Computed values

| compound | symmetry | functional | theoretical lowest direct bandgap [eV] | theoretical E$_g$^SOC [eV] |
|---|---|---|---|---|
| Li$_2$CuN | Pnma, no. 62 | DFT-HSE06 | 1.19 | 0.83 |